{"formula": "missing O atom near the interface of an Al2O3 film on Al0.25Ga0.75N(0001)", "case": "3.9 Å into the amorphous Al2O3 from interface 2, the N face, (000-1), of Al0.25Ga0.75N against Al2O3, at a site bonded to 4 Al", "xc": "HISS", "remark": "one site in one model; shallow levels aren't counted; a lower structure may be missing", "stable charge with the Fermi level at the VBM of Al0.25Ga0.75N [e]": 2, "stable charge with the Fermi level at the CBM of Al0.25Ga0.75N [e]": 0.00}
{"formula": "an N vacancy near the interface of Si3N4 on the polar faces of Al0.25Ga0.75N", "case": "1.2 Å into the amorphous Si3N4 from interface 1, the metal face, (0001), of Al0.25Ga0.75N against Si3N4, at a site bonded to 1 Ga + 2 Si", "xc": "HISS", "remark": "one site in one model; shallow levels aren't counted", "stable charge with the Fermi level at the VBM of Al0.25Ga0.75N [e]": 3, "stable charge with the Fermi level at the CBM of Al0.25Ga0.75N [e]": -1}
{"formula": "near-interface N dangling bond back-bonded to two Ga and one Al for SiO2 on polar Al0.25Ga0.75N faces", "case": "1.1 Å into the Al0.25Ga0.75N from interface 2, the N face, (000-1), of Al0.25Ga0.75N against SiO2", "xc": "HISS", "remark": "one site in one model; shallow levels aren't counted", "stable charge with the Fermi level at the VBM of Al0.25Ga0.75N [e]": 0.00, "stable charge with the Fermi level at the CBM of Al0.25Ga0.75N [e]": -1}